formula & symmetry & method & result \\
\hline
ThRu3B2 & P6/mmm & r2SCAN & permittivity at 633 nm (ε1) 8.9; permittivity at 633 nm (ε2) 19 \\
GdCu2ScO2Se2 & P4mm & r2SCAN & mean Bader basin volume (Gd) 15.0 Å³; mean Bader basin volume (Cu) 12.9 Å³; mean Bader basin volume (Sc) 10.0 Å³; mean Bader basin volume (O) 12.1 Å³; mean Bader basin volume (Se) 25.6 Å³ \\
Sr2Ir4ZnGe3 & P-4m2 & r2SCAN & resistivity times mean free path along worst axis 31.1 ×10⁻¹⁶ Ω m² \\
BaMgPd2In4 & Amm2 & r2SCAN & width of hyperbolic range 0.00 eV; mean interband ε2 from 800 to 2500 nm 41 \\
orthorhombic Ca3LaTe4 & Cmmm & r²SCAN+rVV10 & volume 32.3 Å³/atom \\
Y3SnC & Pm-3m & r2SCAN & states at Fermi level with spin-orbit coupling 0.44 per eV per atom \\
rhombohedral BiF6Mg & R-3 & r2SCAN & shear modulus 23.6 GPa; Young's modulus 52.2 GPa; Poisson ratio 0.11; density 5.06 g/cm³; hydrostatic bulk modulus 18.4 GPa; universal anisotropy index 3.9 \\
MnVS3 & P21/m & r2SCAN & plasma frequency 1.32 eV; rms Fermi velocity 1.97 ×10⁵ m/s; resistivity times mean free path 58.1 ×10⁻¹⁶ Ω m²; lowest plasma frequency 0.69 eV; highest plasma frequency 1.87 eV; resistivity times mean free path along best axis 29.4 ×10⁻¹⁶ Ω m² \\
BiScTeO6 & P-31c & r²SCAN shifted to the HSE06 gap & refractive index at long wavelengths 2.10; electronic permittivity 4.42; refractive index at 589 nm 2.16; birefringence at long wavelengths 0.044; birefringence at 589 nm 0.042; Abbe number 24 \\
Na3USn2S6 & C2/m & r2SCAN & field gradient Vzz (Sn) 0.30 ×10²¹ V/m²; field gradient's asymmetry (Sn) 0.62 \\
trigonal FrMo3O8 & P-3m1 & HSE06 & theoretical least direct gap 2.40 eV \\
rhombohedral Ba8I4PtS3 & R-3m & r²SCAN+rVV10 & electrons per atom (filled shells, Ba 5p) 6.0; band centre from the Fermi level (filled shells, Ba 5p) -14.69 eV; electrons per atom (filled shells, Pt 5d) 9.5; band centre from the Fermi level (filled shells, Pt 5d) -3.10 eV; electrons per atom (filled shells, S 3p) 5.4; band centre from the Fermi level (filled shells, S 3p) -3.95 eV \\